Calculated properties

[DD-r2SCAN + one-dimensional multiphonon theory with HSE06 coupling] ferroelectric orthorhombic HfO₂, V_Hf defect, net spin moment: 0 μB for charge -2, 1 μB for charge -3, metastable defect configuration for charge -2 (remark: a lower electronic state was found; one charge is never the lowest (negative U); one vibration describes it poorly; other routes probably dominate; such values missed their lab check badly, and real capture can be far faster): direct multiphonon-emission cross section for valence-band hole capture at room temperature, q = -3 = 1.6e-16 cm²